Simulation summary

According to HSE06 + one-dimensional multiphonon theory, a Rh interstitial defect in α-GaN (net spin 1 μB at charge +2 and 2 μB at charge +1) (remark: from an extrapolated curve; other routes probably dominate; depends on where the coupling is taken; such values missed their lab check badly, and real capture can be far faster) has a direct non-radiative multiphonon capture cross-section for electrons at room temperature, defect initially in charge state +2 of 1.1e-16 cm², a direct non-radiative multiphonon capture cross-section for electrons at 150 K, defect initially in charge state +2 of 5.6e-17 cm², a direct non-radiative multiphonon capture cross-section for electrons at 450 K, defect initially in charge state +2 of 2.5e-16 cm², an electron capture coefficient Cn at room temperature by direct multiphonon capture, initial charge state +2 of 3e-09 cm³/s and an apparent activation energy for thermally activated electron capture, from σn(T) near 300 K, capture at charge +2 of 0.04 eV. According to HISS + one-dimensional multiphonon theory with HSE06 coupling, a substitutional Rh impurity in Si-I (net spin 1 μB at charge 0 and 0 μB at charge -1) (remark: from an extrapolated curve; such values missed their lab check badly, and real capture can be far faster) has a direct non-radiative multiphonon capture cross-section for electrons at room temperature, defect initially in charge state 0 of 1.2e-15 cm². At the r²SCAN + one-dimensional multiphonon theory with HSE06 coupling level, Mg at the Hf position in monoclinic HfO2 (P2_1/c) (net spin 0 μB at charge 0 and 1 μB at charge -1) (remark: one charge is never the lowest (negative U); one vibration describes it poorly; the host also self-traps holes; from an extrapolated curve; other routes probably dominate; such values missed their lab check badly, and real capture can be far faster) shows a direct multiphonon-emission cross section for valence-band hole capture at room temperature, q = -1 of 5.8e-22 cm². According to HSE06 + one-dimensional multiphonon theory, Mn at the Hf position in HfZrO4 (Pc) (net spin 3 μB at charge 0 and 4 μB at charge -1) (remark: the host also self-traps holes; near or past the s-wave limit, so it only shows fast capture; such values missed their lab check badly, and real capture can be far faster) has a direct multiphonon-emission cross section for valence-band hole capture at room temperature, q = -1 of 2.1e-14 cm², a direct multiphonon-emission cross section for valence-band hole capture at 150 K, q = -1 of 2.7e-14 cm², a direct multiphonon-emission cross section for valence-band hole capture at 450 K, q = -1 of 2e-14 cm², a Cp (300 K, direct multiphonon capture, defect charge q = -1 before capture) of 1.5e-07 cm³/s and an Ea(σp) near 300 K, q = -1 before capture of 0.00 eV. At the HISS + one-dimensional multiphonon theory with HSE06 coupling level, a Si-site vacancy in zinc-blende SiGe (an ordered alloy, net spin 1 μB at charge +1 and 0 μB at charge 0) (remark: the spin is unsure; a lower electronic state was found; the carrier changes its orbital on the way; from an extrapolated curve; near or past the s-wave limit, so it only shows fast capture; such values missed their lab check badly, and real capture can be far faster) shows a direct multiphonon-emission cross section for valence-band hole capture at room temperature, q = 0 of 1.9e-13 cm². According to r²SCAN + one-dimensional multiphonon theory with HSE06 coupling, a Co interstitial defect in 4H-SiC (P6_3mc) (net spin 2 μB at charge +1 and 1 μB at charge 0, in a metastable form at charge +1) (remark: one charge is never the lowest (negative U); from an extrapolated curve; other routes probably dominate; such values missed their lab check badly, and real capture can be far faster) has a direct non-radiative multiphonon capture cross-section for electrons at room temperature, defect initially in charge state +1 of 6.3e-22 cm². At the r²SCAN + one-dimensional multiphonon theory with HSE06 coupling level, an O-site vacancy complexed with Si at the Ga position in InGaZnO4 (P2/m) (with its cations ordered, on the O site with 2 Ga + 2 Zn neighbours at a mean 1.99 Å, net spin 1 μB at charge +2 and 0 μB at charge +1, in a metastable form at charge +2) (remark: one charge is never the lowest (negative U); the pair isn't bound at some charges; near or past the s-wave limit, so it only shows fast capture; such values missed their lab check badly, and real capture can be far faster) shows a direct non-radiative multiphonon capture cross-section for electrons at room temperature, defect initially in charge state +2 of 6.9e-12 cm². According to DD-r²SCAN + one-dimensional multiphonon theory with HSE06 coupling, S at the O position in bixbyite In2O3 (net spin 0 μB at charge +2 and 1 μB at charge +1) (remark: a lower electronic state was found; one charge is never the lowest (negative U); from an extrapolated curve; other routes probably dominate; such values missed their lab check badly, and real capture can be far faster) has a direct non-radiative multiphonon capture cross-section for electrons at room temperature, defect initially in charge state +2 of 9.3e-18 cm². According to HSE06 + one-dimensional multiphonon theory, Os at the Zr position in m-ZrO2 (net spin 2 μB at charge 0 and 1 μB at charge -1) (remark: depends on where the coupling is taken; such values missed their lab check badly, and real capture can be far faster) has a direct non-radiative multiphonon capture cross-section for electrons at room temperature, defect initially in charge state 0 of 2.9e-16 cm², a direct non-radiative multiphonon capture cross-section for electrons at 150 K, defect initially in charge state 0 of 2.2e-16 cm², a direct non-radiative multiphonon capture cross-section for electrons at 450 K, defect initially in charge state 0 of 5.2e-16 cm², an electron capture coefficient Cn at room temperature by direct multiphonon capture, initial charge state 0 of 2e-09 cm³/s and an apparent activation energy for thermally activated electron capture, from σn(T) near 300 K, capture at charge 0 of 0.03 eV. According to r²SCAN + one-dimensional multiphonon theory with HSE06 coupling, an Au interstitial defect in α-quartz SiO2 (net spin 1 μB at charge 0 and 0 μB at charge -1, in a metastable form at charge -1) (remark: one charge is never the lowest (negative U); such values missed their lab check badly, and real capture can be far faster) has a direct non-radiative multiphonon capture cross-section for electrons at room temperature, defect initially in charge state 0 of 4.1e-17 cm². According to HISS + one-dimensional multiphonon theory with HSE06 coupling, an Al-site vacancy complexed with Y at the Al position in 2H-AlN (net spin 3 μB at charge 0 and 2 μB at charge -1) (remark: the spin is unsure; from an extrapolated curve; other routes probably dominate; depends on where the coupling is taken; such values missed their lab check badly, and real capture can be far faster) has a direct multiphonon-emission cross section for valence-band hole capture at room temperature, q = -1 of 6.4e-20 cm². At the r²SCAN + one-dimensional multiphonon theory with HSE06 coupling level, a N-site vacancy in sinoite (Si2N2O) (net spin 1 μB at charge 0 and 0 μB at charge -1) (remark: the same atoms are lower as another defect; such values missed their lab check badly, and real capture can be far faster) shows a direct non-radiative multiphonon capture cross-section for electrons at room temperature, defect initially in charge state 0 of 2.6e-18 cm². At the HISS + one-dimensional multiphonon theory with HSE06 coupling level, Ir at the Ga position in CuAu-I ordered InGaAs2 (P-4m2) (net spin 0 μB at charge +2 and 1 μB at charge +1) (remark: such values missed their lab check badly, and real capture can be far faster) shows a direct multiphonon-emission cross section for valence-band hole capture at room temperature, q = +1 of 1.2e-15 cm². According to DD-r²SCAN + one-dimensional multiphonon theory with HSE06 coupling, Te on O's site in beta-Ga2O3 (C2/m) (on the O site with 3 Ga neighbours at a mean 1.91 Å, net spin 1 μB at charge +1 and 0 μB at charge 0) (remark: one charge is never the lowest (negative U); the host also self-traps holes; from an extrapolated curve; such values missed their lab check badly, and real capture can be far faster) has a direct multiphonon-emission cross section for valence-band hole capture at room temperature, q = 0 of 2.5e-23 cm². According to DD-r²SCAN + one-dimensional multiphonon theory with HSE06 coupling, Bi on Si's site in β-Si3N4 (P63/m) (net spin 1 μB at charge -2 and 0 μB at charge -3) (remark: it has rearranged away from the named sites; one vibration describes it poorly; the repulsion is overstated; depends on where the coupling is taken; such values missed their lab check badly, and real capture can be far faster) has a direct non-radiative multiphonon capture cross-section for electrons at room temperature, defect initially in charge state -2 of 7.7e-20 cm².